Within r²SCAN, an O atom (bonded to 3 In and 2 Zn; 2.66 Å from the defect) at interstitial H (charge -1; as H on metal; nearest metals In at 1.8 Å, In at 2.5 Å, In at 2.9 Å, In at 3.2 Å and Zn at 3.3 Å) in amorphous multicomponent oxide with In, Ga and Zn cations in a mole ratio of 2:1:3 (remark: not checked against measurements; a learned potential made the glass; usually not the lowest form at this charge; without the cell's charged background, about 0.2 eV higher per unit of positive charge; with the core hole its sign may differ) is found to have an initial-state O 1s binding energy relative to the average for oxygen in the defect-free film of 0.44 eV and an O 1s binding energy shift without final-state effects, relative to the same atom in the absence of the defect of 0.06 eV. An O atom (bonded to 4 In; 3.08 Å from the defect) at an O vacancy (charge 0; the missing O was bonded to 4 In; nearest metals In at 1.6 Å, In at 1.8 Å, In at 2.2 Å, In at 2.5 Å and In at 3.6 Å) in In$_{2}$O$_{3}$ in the amorphous phase was studied in r²SCAN (remark: not checked against measurements; a learned potential made the glass; with the core hole its sign may differ), where its initial-state O 1s binding energy relative to the average for oxygen in the defect-free film equals 0.35 eV and its O 1s binding energy shift without final-state effects, relative to the same atom in the absence of the defect equals 0.14 eV. An O atom (of a hydroxyl; neighbours Zn at 2.04 Å (which has 4 O), Zn at 2.18 Å (5 O), In at 2.24 Å (5 O); H at 0.968 Å; 0.97 Å from the defect) at interstitial H (charge -1; as a hydroxyl; nearest metals Zn at 2.5 Å, In at 2.7 Å, Zn at 2.7 Å, Ga at 3.0 Å and Zn at 3.2 Å) in InGaZnO$_{4}$ (amorphous, low density, 5.24 g/cm³) was studied in r²SCAN (remark: not checked against measurements; a learned potential made the glass; metals trap two of the electrons, and in HSE06 such forms are almost never as stable as charge +1; includes a lasting rearrangement of the glass; without the cell's charged background, about 0.2 eV higher per unit of positive charge; with the core hole its sign may differ), where its initial-state O 1s binding energy relative to the average for oxygen in the defect-free film equals 0.69 eV and its O 1s binding energy shift without final-state effects, relative to the same atom in the absence of the defect equals 0.87 eV. Within r²SCAN, an O atom (bonded to 1 In, 2 Ga and 1 Zn; 3.58 Å from the defect) at an O vacancy holding one H (charge +1; as H on metal; the missing O was bonded to 3 Ga and 1 Zn; nearest metals Ga at 1.8 Å, Ga at 2.2 Å, Ga at 2.3 Å, Zn at 2.3 Å and Ga at 2.9 Å) in amorphous multicomponent oxide with In, Ga and Zn cations in a mole ratio of 1:3:2 (remark: not checked against measurements; a learned potential made the glass; without the cell's charged background, about 0.2 eV higher per unit of positive charge; with the core hole its sign may differ) is found to have an initial-state O 1s binding energy relative to the average for oxygen in the defect-free film of -0.11 eV and an O 1s binding energy shift without final-state effects, relative to the same atom in the absence of the defect of 0.03 eV. An O atom (neighbours In at 2.08 Å (which has 5 O), In at 2.11 Å (4 O), In at 2.15 Å (5 O); 2.4 Å from the defect) at an O vacancy (charge 0; the missing O was bonded to 4 In; nearest metals In at 1.7 Å, In at 2.1 Å, In at 2.2 Å, In at 2.4 Å and Ga at 3.4 Å) in amorphous In-Ga-Zn oxide (In:Ga:Zn = 3:1:2) was studied in r²SCAN (remark: not checked against measurements; a learned potential made the glass; includes a lasting rearrangement of the glass; with the core hole its sign may differ), where its initial-state O 1s binding energy relative to the average for oxygen in the defect-free film equals -0.12 eV and its O 1s binding energy shift without final-state effects, relative to the same atom in the absence of the defect equals -0.73 eV. Within r²SCAN, an O atom (bonded to 4 In; 2.95 Å from the defect) at an O vacancy holding one H (charge +1; as H on metal; the missing O was bonded to 2 In, 1 Ga and 1 Zn; nearest metals In at 2.1 Å, Zn at 2.2 Å, In at 2.2 Å, Ga at 2.4 Å and In at 3.6 Å) in amorphous In-Ga-Zn oxide (In:Ga:Zn = 10:1:1) (remark: not checked against measurements; a learned potential made the glass; without the cell's charged background, about 0.2 eV higher per unit of positive charge; with the core hole its sign may differ) is found to have an initial-state O 1s binding energy relative to the average for oxygen in the defect-free film of 0.28 eV and an O 1s binding energy shift without final-state effects, relative to the same atom in the absence of the defect of 0.03 eV. Within r²SCAN, an O atom (bonded to 3 Ga; 2.52 Å from the defect) at interstitial H (charge -1; as H on metal; nearest metals Ga at 1.5 Å, Ga at 2.1 Å, In at 2.8 Å, Ga at 2.8 Å and In at 2.9 Å) in amorphous In-Ga oxide (In:Ga = 1:2) (remark: not checked against measurements; a learned potential made the glass; usually not the lowest form at this charge; without the cell's charged background, about 0.2 eV higher per unit of positive charge; with the core hole its sign may differ) is found to have an initial-state O 1s binding energy relative to the average for oxygen in the defect-free film of 0.08 eV and an O 1s binding energy shift without final-state effects, relative to the same atom in the absence of the defect of 0.00 eV. An O atom (bonded to 1 In and 3 Zn; 2.72 Å from the defect) at an O vacancy holding two H (charge 0; as two H on metals; the missing O was bonded to 1 In and 3 Zn; nearest metals Zn at 1.9 Å, Zn at 1.9 Å, In at 2.1 Å, Zn at 2.2 Å and In at 3.6 Å) in amorphous multicomponent oxide with In, Ga and Zn cations in a mole ratio of 5:1:6 was studied in r²SCAN (remark: not checked against measurements; a learned potential made the glass; with the core hole its sign may differ), where its initial-state O 1s binding energy relative to the average for oxygen in the defect-free film equals -0.39 eV and its O 1s binding energy shift without final-state effects, relative to the same atom in the absence of the defect equals 0.28 eV.